Computed values

Crystal; Symmetry; Method; Result
AgSeO4; C2/c; DFT-r2SCAN; mean combined spin moment of each Ag atom and the polarization it induces 1 μ_B
triclinic Ni(NO3)2·6H2O; P-1, #2; r2SCAN+U+rVV10; mean combined spin moment of each Ni atom and the polarization it induces 2 μ_B
CuAl2Cr3S8; R3m; DFT-r2SCAN; mean combined spin moment of each Cr atom and the polarization it induces 3 μ_B
hexagonal ScMnO3; -; DFT-r2SCAN; mean combined spin moment of each Mn atom and the polarization it induces 3.82 μ_B
monoclinic MoMnLaCaO6; Pc, #7; r2SCAN+U; "mean combined spin moment of each Mn atom and the polarization it induces 5 μ_B; mean combined spin moment of each Mo atom and the polarization it induces 1 μ_B"
Sr2YOsO6; P21/c; DFT-r2SCAN; mean combined spin moment of each Os atom and the polarization it induces 2.89 μ_B
hexagonal V3S4 (trivanadium tetrasulfide); P6_3/m, #176; DFT-r2SCAN; mean combined spin moment of each V atom and the polarization it induces 1.87 μ_B
monoclinic iron palladium oxide (Fe2PdO5); C2/c, #15; DFT-r2SCAN; mean combined spin moment of each Fe atom and the polarization it induces 4.71 μ_B